- Na₃Cu₄S₄ (Pbam), r2SCAN structure, axes c < a < b: PBEsol + Boltzmann transport with a constant mean free path (remark: not checked against measurements) transverse ordinary magnetoresistance Δρ/ρ_0 (three-axis mean, B × mean free path = 100 T·nm) 1.4 %, transverse ordinary magnetoresistance Δρ/ρ_0 (three-axis mean, B × mean free path = 1000 T·nm) 48 %, relative resistivity change from orbital motion in a longitudinal magnetic field, averaged over three axes at Bℓ = 100 T nm 0.78 %, relative resistivity change from orbital motion in a longitudinal magnetic field, averaged over three axes at Bℓ = 1000 T nm 19 %
- initially bare Al(110), after adsorbing 26.7 H per nm², removal of one surface atom as AlH3(g), 0.90 nm² cell: RPBE//r²SCAN+rVV10 (remark: not checked against measurements; a rebuilt layer, which a real surface needn't reach; an upper bound) E_removal (easiest site found, any ligands from the surface) 1.41 eV
- AlFI* → AlI* + F* on Al/Co-terminated CoAl(110): harmonic transition-state theory on rev-vdW-DF2 (remark: this method missed its lab check on barriers) log10 k_b (s⁻¹ per site, unit coverages) at 300 °C 11.7
- 2-atom copper cluster on the (111) surface of silicon, each top Si atom capped by one H, lowest heaped or upright form: r²SCAN+rVV10 minimum Cu–Cu distance within the cluster 2.24 Å, shortest distance to a surface Si atom 2.34 Å, total Hirshfeld spin moment of the cluster 0.0 Bohr magnetons, E_adh (vs. isolated cluster at its as-adsorbed geometry, positive if bound) 1.68 eV
- isolated Mg⁰–Si⁰ atom pair, lowest electronic state found, spin-unrestricted: scalar-relativistic r²SCAN net number of unpaired electrons at 1.2 Å 2, net number of unpaired electrons at 1.3 Å 2, net number of unpaired electrons at 1.4 Å 2, net number of unpaired electrons at 1.5 Å 2, net number of unpaired electrons at 1.6 Å 2, net number of unpaired electrons at 1.8 Å 2
- amorphous In-Ga-Zn-O (In:Ga:Zn = 1:3:6), O atom (bonded to 1 Ga and 3 Zn; 3.67 Å from the defect) at an O vacancy (charge 0; the missing O was bonded to 1 Ga and 3 Zn; nearest metals Zn at 2.1 Å, Zn at 2.1 Å, Zn at 2.5 Å, Ga at 2.6 Å and Ga at 3.1 Å): LAK on r²SCAN geometries (remark: such values missed their lab check; a learned potential made the glass) nuclear quadrupole coupling constant C_Q of ¹⁷O 2.67 MHz
- product complex of the gas-phase ligand exchange WOCl4 + Al(N(CH3)2)3 → WO(N(CH3)2)Cl3 + Al(N(CH3)2)2Cl, singlet: r²SCAN-D4//ωB97X-D3(BJ) (remark: not checked against measurements) ΔH(298 K) relative to separated reactants -171.1 kJ mol⁻¹
- hydroxylated anatase TiO₂(001) surface (4.7 terminal OH/nm²), Ti atom (in C9H21O3Ti; bonded to 3 O, and to 2 O of the surface) of the adsorbed product of the step O-H* + Ti(OiPr)4 → O-Ti(OiPr)3* + iPrOH, coverage 0.78 per nm²: HSE06 ΔSCF on r²SCAN+rVV10 geometries (remark: not checked against measurements; the real surface's full reconstruction is left out; the product may have lower forms; less sure for a transition metal in a compound) core-level Ti 2p3/2 binding-energy shift (relative to Ti bonded to 4 O in gaseous Ti(OiPr)4) 0.25 eV